We ran r²SCAN on Gd₂NH₃ (P3̄m1, no. 164) and found that its net magnetic moment is 2.33 μB per atom.

When Hf2ZrN4 (Cmcm) is calculated with r2SCAN+rVV10, the net magnetic moment is 0.00 μB per atom.

We ran r2SCAN+rVV10 on SrZr₂N₂I₄ (P2₁/m, no. 11) and found that its net magnetic moment is 0.00 μB per atom.

We ran r2SCAN+rVV10 on Ca₃Co₂O₄Br₂ (Immm, no. 71) (remark: the magnetic order is undecided) and found that its net magnetic moment is 0.00 μB per atom.

We ran PBE on intermetallic MnRuOs (Amm2, no. 38) and found that its net magnetic moment is 0.00 μB per atom.

When CsVO₂Se (Cmc2₁, no. 36) is calculated with PBE, the net magnetic moment is 0.00 μB per atom.

When the barium tantalum molybdenum oxide Ba₂TaMoO₆ (P4/mmm, no. 123) is calculated with HSE06, the net magnetic moment is 0.00 μB per atom.

We ran PBE on ilmenite-type LiTaO₃ (R3̄, no. 148) and found that its net magnetic moment is 0.00 μB per atom.